When perovskite-phase BaZrO3 ((001) film at 0% biaxial strain, space group C2/m, pseudocubic axes a ≤ b) is calculated with GGA-PBEsol (remark: not checked against measurements; its symmetry isn't settled), the lattice constant a is 4.178 Å, the lattice constant b is 4.178 Å, the lattice constant c is 4.186 Å, the volume per formula unit is 73.06 Å³, the mean bond angle at the anions that join octahedra is 172.2 degrees and the largest deviation of a cell angle from 90° is 0.1 degrees.
When the fourth transition state in the aqueous cleavage of the Si-N bond of Si(OH)2F-NHSiH3 (a cluster model of silicon nitride) by water (3 further explicit waters, in pure water, associative path; at this point: Si-N breaks) is calculated with ωB97M-V/SMD//B3LYP-D4, the Si-N Wiberg bond order (bond to the leaving group) is 0.21, the intrinsic atomic orbital charge on the central Si is 1.93 e and the intrinsic atomic orbital charge on the leaving N is -0.97 e.
We ran HSE06 on r2SCAN geometries on an O atom (bonded to 1 In and 2 Ga; 3.54 Å from the defect) at interstitial H (charge -1; as a hydroxyl; nearest metals Ga at 2.4 Å, Zn at 2.8 Å, In at 2.9 Å, Ga at 3.0 Å and Ga at 3.2 Å) in a-InGaZnO4 (low density, 5.24 g/cc) (remark: such values missed their lab check; a learned potential made the glass; it may ionize in a larger cell; metals trap two of the electrons, and in HSE06 such forms are almost never as stable as charge +1; includes a lasting rearrangement of the glass) and found that its quadrupole coupling C_Q of ¹⁷O is 5.64 MHz.
When the gas-phase ligand exchange Si(CH3)3(N(CH3)2) + SiH2Cl2 → SiCl(CH3)2(N(CH3)2) + SiH2ClCH3 is calculated with PBE0-D3(BJ)//ωB97X-D3(BJ) (remark: not checked against measurements), the reaction enthalpy at 298 K is -35.9 kJ/mol.